Ni₃As₂O₈ (space group P1̄) / DFT-PBEsol / elastic Debye temperature: 419.7 K
LiLaYC3O9F (space group P3m1) / DFT-PBEsol / elastic Debye temperature: 467.3 K
ScAgGa (space group P6̄m2) / DFT-PBEsol / elastic Debye temperature: 345.6 K
RbAu3Te2 (space group P-3m1) / DFT (LDA) (remark: doubtful: it relaxed to a cell whose proportions differ from the given one's by over 8%) / elastic Debye temperature: 111.3 K
In₂SSe₂ (space group Imm2) / DFT-PBEsol / elastic Debye temperature: 176.9 K
Sr2ScO3Cl (space group P4/nmm) / DFT-PBEsol / elastic Debye temperature: 422.6 K
Sc4As3Te (space group Cmmm) / DFT-HSE06 / elastic Debye temperature: 400.2 K
CdBeSSe (space group P3m1) / DFT-PBEsol / elastic Debye temperature: 272.8 K
RbSrH₂F (space group P4/mmm) / DFT-PBEsol / elastic Debye temperature: 278.7 K
W₃MoC₄ (space group Amm2) / DFT-PBEsol / elastic Debye temperature: 682.9 K
Re₂CoSn₃ (space group Cmmm) / DFT-PBEsol / elastic Debye temperature: 306.8 K
Al5As2Sb3 (space group Imm2) / PET-OMat-S (machine-learned potential) / elastic Debye temperature: 312.3 K
Ca2SiO4 (space group P21/m) / MACE-MPA-0 (machine-learned potential) / elastic Debye temperature: 500.8 K
GeSi₃O₈ (space group Pmmm) / DFT-PBEsol / elastic Debye temperature: 1020 K
SrPbAlNbO₆ (space group F4̄3m) / DFT-PBEsol / elastic Debye temperature: 551.4 K
Ga₄S₄TeSe (space group Imm2) / DFT-PBEsol / elastic Debye temperature: 247.2 K
Zr₅SiN₈ (space group R3̄m) / PBE0 / elastic Debye temperature: 542.1 K
Sr₂LuPO₆ (space group Fm3̄m) / DFT-PBEsol / elastic Debye temperature: 566.5 K
NbRuN₂ (space group Pmc2₁) / DFT-PBEsol / elastic Debye temperature: 520.2 K
Ti₂NbGa (space group Fm3̄m) / DFT-PBEsol / elastic Debye temperature: 394.9 K
Hf2InN (space group R-3m) / DFT-PBEsol / elastic Debye temperature: 342.2 K
CaC2-II (space group C2/c) / DFT-r2SCAN / elastic Debye temperature: 384.9 K
Ba₂MgS₃ (space group P3̄m1) / DFT-PBEsol / elastic Debye temperature: 261.1 K
monoclinic Ag₂CO₃ / DFT-PBEsol / elastic Debye temperature: 246.0 K
SnSi2CGe2 (space group Imm2) / PET-MAD-S 1.6 (machine-learned potential) / elastic Debye temperature: 407.9 K
Hf4PdZn (space group Cmmm) / DFT-PBEsol / elastic Debye temperature: 260.2 K
Sr2ZrTiO6 (space group C2/m) / DFT-PBEsol / elastic Debye temperature: 498.4 K
Ta₂TiAl₉ (space group Fmmm) / DFT-PBEsol / elastic Debye temperature: 557.9 K
Ga₃BP₃Sb (space group Amm2) / MACE-MPA-0 (machine-learned potential) / elastic Debye temperature: 311.1 K
LaWN₂ (space group P4/mmm) / DFT-PBEsol / elastic Debye temperature: 476.8 K
ScIn₂YN₄ (space group C2/m) / DFT-PBEsol / elastic Debye temperature: 529.7 K
Li₂InGaSe₄ (space group I4̄) / DFT-PBEsol / elastic Debye temperature: 212.8 K